DFT results

According to LAK + Landauer transport, the Σ3 (22-1)/(001)[1-10] asymmetric tilt grain boundary in rock-salt HfN (remark: the same calculation in r2SCAN missed its lab check on pure metals' clean boundaries; a lower structure may exist) has a specific resistance of 2.09 fΩ m², a mean electron reflection probability (incident from the (22-1) grain) of 71.3 %, a mean electron reflection probability (incident from the (001) grain) of 68.6 % and a Landauer conductance per area of 0.3340 ×10¹⁵ S/m².

At the RPBE ΔSCF on r2SCAN+rVV10 geometries level, a surface Ta atom (bonded to H and 3 N; level with the adsorbate-free surface's top heavy atom; one of 2 alike) beside reacted SiMe3(NMe2) (split into C4H12NSi (on Ta), CH2 (on Ta) and H (on Ta)) on bare θ-TaN(0001), ending in Ta (coverage 1.12 per nm²) (remark: its lab check passed, but had no case like this; the surface is metastable, as it has a lower form; its calibration, in a metal, may not carry over; other products may be lower) shows a core-level Ta 4f7/2 binding energy (from the Fermi level, calibrated to one measured line) of 22.57 eV.